[r2SCAN+rVV10] monoclinic SnMoS₄ [P2/m]: ρ = 4.544 g cm⁻³, mean NN distance = 2.442 angstrom, a-axis lattice constant = 5.625 angstrom, lattice constant b = 3.457 angstrom, length of lattice vector c = 6.447 angstrom, conventional unit cell angle β = 91.71 degrees
[r²SCAN] orthorhombic Nb₂Ni [Cmmm], chemically ordered, Amm2: ρ = 8.741 g cm⁻³, mean NN distance = 2.626 angstrom, a-axis lattice constant = 4.234 angstrom, lattice constant b = 12.70 angstrom, length of lattice vector c = 3.455 angstrom
[r²SCAN] rhombohedral BaLa₂FeO₆ [R3̄]: ρ = 6.286 g cm⁻³, mean NN distance = 2.082 angstrom, a-axis lattice constant = 6.174 angstrom, length of lattice vector c = 13.61 angstrom, mean La-site bond distance (CN = 6) = 2.457 angstrom
[r²SCAN] monoclinic ordered ZnS₀.₅Se₀.₅ [Cm]: ρ = 4.753 g cm⁻³, mean NN distance = 2.372 angstrom
[r²SCAN] rhombohedral Co₆Al [R3̄]: ρ = 7.992 g cm⁻³, mean NN distance = 2.424 angstrom, a-axis lattice constant = 10.52 angstrom, length of lattice vector c = 2.477 angstrom, mean Co-site bond distance (CN = 14) = 2.610 angstrom
[r2SCAN+rVV10] SnZrTiSe6 [Cm]: ρ = 5.384 g cm⁻³, mean NN distance = 2.611 angstrom, a-axis lattice constant = 19.58 angstrom, lattice constant b = 3.731 angstrom, length of lattice vector c = 6.179 angstrom, conventional unit cell angle β = 90.80 degrees
[r²SCAN] tetragonal Nb₅Ag₂ [I4/mmm]: ρ = 9.039 g cm⁻³, mean NN distance = 2.811 angstrom, a-axis lattice constant = 3.362 angstrom, length of lattice vector c = 22.11 angstrom, mean Ag-site bond distance (CN = 14) = 3.041 angstrom
[HSE06] rhombohedral ordered Rb₀.₈Na₀.₂H [R3̄m]: ρ = 2.517 g cm⁻³, mean NN distance = 2.878 angstrom, a-axis lattice constant = 4.087 angstrom, length of lattice vector c = 50.60 angstrom, mean Na-site bond distance (CN = 6) = 2.700 angstrom
[r²SCAN] hexagonal Ti₂CoAl₃ [P6₃/mmc]: ρ = 4.428 g cm⁻³, mean NN distance = 2.592 angstrom, a-axis lattice constant = 5.094 angstrom, length of lattice vector c = 7.863 angstrom, mean Co-site bond distance (CN = 6) = 2.454 angstrom
[r²SCAN] Sc2TiN3 [Cmmm]: ρ = 4.671 g cm⁻³, mean NN distance = 2.168 angstrom, a-axis lattice constant = 4.409 angstrom, lattice constant b = 13.20 angstrom, length of lattice vector c = 4.395 angstrom
[rVV10] monoclinic FeOCl [P2/c]: ρ = 3.663 g cm⁻³, mean NN distance = 2.065 angstrom, a-axis lattice constant = 3.410 angstrom, lattice constant b = 7.798 angstrom, length of lattice vector c = 4.959 angstrom, conventional unit cell angle β = 132.4 degrees; vs lab value: FeOCl (Pmmn): density 3.606 g/cm³ (single crystal, X-ray density)
[r²SCAN] triclinic Sn₄Cd₄SeSTe₆ [P1̄]: ρ = 6.551 g cm⁻³, mean NN distance = 2.967 angstrom, a-axis lattice constant = 7.431 angstrom, lattice constant b = 8.633 angstrom, length of lattice vector c = 8.672 angstrom, mean Cd-site bond distance (CN = 6) = 3.039 angstrom
[PBEsol] rhombohedral Cs₂FeSe₂O₆ [R3̄m]: ρ = 5.069 g cm⁻³, mean NN distance = 2.027 angstrom, a-axis lattice constant = 5.644 angstrom, length of lattice vector c = 20.50 angstrom, mean Cs-site bond distance (CN = 3) = 3.167 angstrom
[r²SCAN] trigonal GeS₂ [P3₁21]: ρ = 3.249 g cm⁻³, mean NN distance = 2.231 angstrom, a-axis lattice constant = 5.876 angstrom, length of lattice vector c = 7.011 angstrom, mean S-site bond distance (CN = 2) = 2.235 angstrom; vs lab value: GeS2 (orthorhombic, Fdd2): density 3.01 g/cm³
[r²SCAN] CaSnBi2O8 [Cmmm]: ρ = 7.140 g cm⁻³, mean NN distance = 2.099 angstrom, a-axis lattice constant = 6.805 angstrom, lattice constant b = 7.135 angstrom, length of lattice vector c = 6.751 angstrom, mean Bi-site bond distance (CN = 4) = 2.101 angstrom
[PBEsol] RbMgNaTe2 [I-4m2]: ρ = 3.792 g cm⁻³, mean NN distance = 3.123 angstrom, a-axis lattice constant = 4.730 angstrom, length of lattice vector c = 15.19 angstrom, mean Na-site bond distance (CN = 8) = 3.131 angstrom